Compound; System; Theory; Remark; Si-Cl separation at the saddle point (bond formed in the reaction) [Å]; Silicon-germanium distance in the transition-state geometry, for the bond that breaks [Å]; Lower bound on the magnitude of the transition-state imaginary frequency [cm⁻¹]
Si(100)-(2×1) surface with every surface dimer terminated by one Cl per atom; "etch step (*Ge)2SiCl2 + Cl(g) → (*Ge)SiCl3 + *Ge• (Cl• breaking the Si-Ge back bond, from the Si side; once the site has reacted with 1 Cl2; Ge in place of two of the site's Si neighbours), surface unit cell of 1.18 nm²"; r²SCAN+rVV10; "includes the strain of a crowded layer; the saddle may be that of another motion"; 3.87; 2.46; 16